amorphous InGaZnO₄ with a low mass density of 5.24 g cm⁻³, In atom (bonded to 6 O; to 5 O without the defect; 2.63 Å from the defect) at interstitial H (charge +1; as a hydroxyl; nearest metals In at 2.6 Å, In at 2.7 Å, Ga at 3.0 Å, Ga at 3.1 Å and Zn at 3.1 Å) by r2SCAN (remark: not checked against measurements; a learned potential made the glass; without the cell's charged background, about 0.2 eV higher per unit of positive charge; with the core hole its sign may differ) -> initial-state In 1s binding-energy shift (relative to its element's mean in the defect-free film) -0.17 eV, initial-state In 1s binding-energy shift (relative to the same atom without the defect) 0.20 eV